Hf3N4 [I-43d]; r2SCAN (remark: doubtful: it includes the strain energy of another functional's geometry); E_f: -1.7 eV/atom
monoclinic Ge1 Mg2 N4 Sn1 [Pc, No. 7]; PET-MAD-S 1.6 (machine-learned potential); E_f: -0.6 eV/atom
zinc-blende TaN; SevenNet-l3i5 (machine-learned potential); E_f: -0.7 eV/atom; vs expt.: TaN (phase not stated): formation enthalpy -252.4 kJ/mol, or -1.308 eV/atom (298 K)
trigonal Au2 Mn3 Pt1 Sb3 [P3m1, No. 156]; PET-OMat-S (machine-learned potential); E_f: -0.1 eV/atom
rhombohedral Ga2 N4 Sc1 Y1 [R3m, No. 160]; optB88-vdW (remark: doubtful: it includes the strain energy of another functional's geometry); E_f: -1.1 eV/atom
CeBiSe2Cl2 [P4mm]; PBE+D3(BJ); E_f: -1.4 eV/atom
TiMoS2Se2 [P3m1]; PBE+D3(BJ); E_f: -1.0 eV/atom
rhombohedral C1 Nb1 Si1 Sn1 [R3m, No. 160]; rev-vdW-DF2; E_f: 0.5 eV/atom
hexagonal Ga1 In1 Lu2 O6 [P6̄m2, No. 187]; PBEsol; E_f: -2.6 eV/atom
trigonal S1 Sn1 Ti1 [P3m1, No. 156]; PBEsol; E_f: -0.8 eV/atom
orthorhombic Cl4 Cu1 Ni1 [Cmmm, No. 65]; PBEsol; E_f: -0.6 eV/atom
monoclinic As1 Ga6 P4 Sb1 [Cm, No. 8]; PBEsol; E_f: -0.3 eV/atom